Simulation summary

1. fluorinated monoclinic HfO2(001), with 7.6 bridging F per nm², O atom (in C6H15O3Si; bonded to C and Si; one of 2 alike) of reacted Si(OEt)4 (split into C6H15O3Si (on Hf and O) and C2H5O (on Hf)), coverage 0.95 per nm²: r2SCAN+rVV10 (remark: one of several forms of this termination; the surface is metastable, as it has a lower form; other products may be lower) O–C bond length 1.43 angstrom, O–Si bond length 1.61 angstrom, height above the topmost non-hydrogen atom of the adsorbate-free surface 2.2 angstrom
2. bare Ir(111), O atom (in CO; bonded to C) of the adsorbed product of the step CCTBA → CO* + C11H10Co2O5* (CCTBA dissociates at its Co-C bond), coverage 0.98 per nm²: r2SCAN+rVV10 (remark: the product may have lower forms) O–C bond length 1.19 angstrom, height above the topmost non-hydrogen atom of the adsorbate-free surface 2.6 angstrom
3. AlN(0001) surface with three F atoms per four surface Al atoms, O atom (bonded to C) of intact adsorbed CO, θ = 1.00 nm⁻²: r2SCAN+rVV10 (remark: the slab has an unscreened polarization field; a bond of the surface opens) O–C bond length 1.12 angstrom, height above the topmost non-hydrogen atom of the adsorbate-free surface 1.4 angstrom
4. hydroxylated anatase TiO2(001), with 4.7 terminal OH per nm², O atom (bonded to C, and to Ti of the surface; accepting an H bond from O) of intact adsorbed acetylacetone (enol), coverage 0.78 per nm²: r2SCAN+rVV10 (remark: the real surface's full reconstruction is left out) O–C bond length 1.28 angstrom, O(adsorbate)-Ti(surface) bond distance 2.22 angstrom, H···A distance as acceptor A in O–H···A 1.54 angstrom, height above the topmost non-hydrogen atom of the adsorbate-free surface 0.5 angstrom
5. bare Ta(110), O atom (bonded to C, and to 3 Ta of the surface) of intact adsorbed acetic acid, coverage 0.81 per nm²: r2SCAN+rVV10 (remark: at best metastable, as a reacted form is lower) O–C bond length 1.43 angstrom, smallest r(O–Ta) to a substrate atom 2.13 angstrom, length of the longest bond from oxygen to surface tantalum 2.39 angstrom, height above the topmost non-hydrogen atom of the adsorbate-free surface 1.4 angstrom
6. hydroxylated w-ZnO(0001) with a bridging OH coverage of 5.6 nm⁻², O atom (in C2H7O3Sn; bonded to C and Sn) of the adsorbed product of the step O-Sn(OMe)3* + H2O → O-Sn(OH)(OMe)2* + MeOH (earlier: Sn(OMe)4 monomer binds at O-H and loses OMe as MeOH), θ = 0.92 nm⁻²: r2SCAN+rVV10 (remark: the slab has an unscreened polarization field; the product may have lower forms) O–C bond length 1.40 angstrom, O–Sn bond length 2.04 angstrom, height above the topmost non-hydrogen atom of the adsorbate-free surface 1.8 angstrom
7. hydroxylated monoclinic ZrO2(-111), with 4.5 bridging OH per nm², O atom (bonded to C and Si, and to Zr of the surface) of intact adsorbed SiMe3(OMe), coverage 0.75 per nm²: r2SCAN+rVV10 (remark: a bond of the surface opens) O–C bond length 1.45 angstrom, O–Si bond length 1.71 angstrom, O(adsorbate)-Zr(surface) bond distance 2.38 angstrom, height above the topmost non-hydrogen atom of the adsorbate-free surface 1.1 angstrom
8. clean Ti(0001), O atom (in C6H5CoO; bonded to C, and to 3 Ti of the surface) of the adsorbed product of the step CoCp(CO)2 → Co(C5H5)(CO)* + CO*, θ = 0.84 nm⁻²: r2SCAN+rVV10 (remark: the product may have lower forms) O–C bond length 1.40 angstrom, smallest r(O–Ti) to a substrate atom 2.03 angstrom, length of the longest bond from oxygen to surface titanium 2.19 angstrom, height above the topmost non-hydrogen atom of the adsorbate-free surface 1.2 angstrom
9. TiN(111) with a complete NH monolayer at the would-be N positions, O atom (bonded to C and Al; accepting an H bond from N) of intact adsorbed AlMe2(OiPr), θ = 1.08 nm⁻²: r2SCAN+rVV10 (remark: an idealized termination) O–C bond length 1.41 angstrom, O–Al bond length 1.77 angstrom, H···A distance as acceptor A in N–H···A 1.70 angstrom, height above the topmost non-hydrogen atom of the adsorbate-free surface 2.4 angstrom
10. surface-hydroxylated (0001) α-Al2O3 (areal density of bridging OH = 15.3 nm⁻²), O atom (in C6H14AlO2; bonded to C and Al; accepting an H bond from O; one of 2 alike) of the adsorbed product of the step O-H* + Al(OiPr)3 → O-Al(OiPr)2* + iPrOH, θ = 0.73 nm⁻²: r2SCAN+rVV10 (remark: the product may have lower forms) O–C bond length 1.40 angstrom, O–Al bond length 1.80 angstrom, H···A distance as acceptor A in O–H···A 1.77 angstrom, height above the topmost non-hydrogen atom of the adsorbate-free surface 2.1 angstrom
11. 4H-CSi (P6_3mc, hexagonal), pair made of an Al substitutional on Si and O at an interstitial site (Al_Si–O_i), 4H polytype, charge state +1, point group Cs: r2SCAN meta-GGA length of the defect's O-C bond 1.329 angstrom, length of the defect's Al-O bond 1.902 angstrom, net spin magnetic moment 0 μB
12. clean Ru(0001), O atom (bonded to C and Si) of intact adsorbed (3-aminopropyl)triethoxysilane, θ = 0.63 nm⁻²: r2SCAN+rVV10 O–C bond length 1.43 angstrom, O–Si bond length 1.63 angstrom, height above the topmost non-hydrogen atom of the adsorbate-free surface 4.6 angstrom
13. bare β-Ga2O3 (010) surface, O atom (bonded to C, and to Ga of the surface; accepting an H bond from O) of intact adsorbed hexafluoroacetylacetone (enol), θ = 0.73 nm⁻²: r2SCAN+rVV10 (remark: the surface is metastable, as it has a lower form; at best metastable, as a reacted form is lower; a bond of the surface opens) O–C bond length 1.43 angstrom, O(adsorbate)-Ga(surface) bond distance 1.85 angstrom, H···A distance as acceptor A in O–H···A 1.37 angstrom, height above the topmost non-hydrogen atom of the adsorbate-free surface 1.6 angstrom
14. non-crystalline Ta2O5 carrying 4.7 OH per nm² of surface, O atom (in C4H10AlO; bonded to C and Al; accepting an H bond from O) of the adsorbed product of the step O-H* + AlMe2(OiPr) → O-AlMe(OiPr)* + CH4, θ = 0.79 nm⁻²: r2SCAN+rVV10 (remark: one small patch, and a learned potential made the glass; the surface is metastable, as it has a lower form; the product may have lower forms) O–C bond length 1.43 angstrom, O–Al bond length 1.74 angstrom, H···A distance as acceptor A in O–H···A 1.64 angstrom, height above the topmost non-hydrogen atom of the adsorbate-free surface 1.1 angstrom